Calculated properties

Q: What does PBEsol on rescaled r2SCAN geometries give for a free-standing 0.57 nm diameter [111] nanowire of OsAl in Pm-3m (10 atoms per repeat, as Al5Os5) (remark: partly reconstructed from the ideal cut; functionals differ widely on its moments)?
A: The largest atomic magnetic moment is 0.14 μB, the lowest atomic magnetic moment (negative if opposed to the largest) is 0.00 μB and the net sum of the atomic magnetic moments (per 10-atom cell) is 0.38 μB.